First-principles data

According to rev-vdW-DF2, solid Ti2(iPr-amd)2Cl6 (molecular crystal, space group P21/c, 2 formula units per primitive cell) has an average Ti-Cl bond distance of 2.386 Å, an average Ti-N bond distance of 2.043 Å, a shortest Cl···H contact between neighbouring molecules of 2.57 Å, a shortest intermolecular H···H distance of 2.23 Å and a shortest C···H contact between neighbouring molecules of 2.84 Å.